Simulation summary

We ran PBE-D3 on GeMe3(NMe2), 320 °C and found that its reaction energy ΔE on oxide is -0.55 eV, its log₁₀ of the selectivity S for oxide is 6.33 and its common logarithm of the covered fraction of the less reactive surface is -5.84. When B(iPr)(N(C)CC(F)(F)F)2, 450 °C is calculated with B3LYP-D3(BJ), the reaction energy ΔE on oxide is -0.72 eV.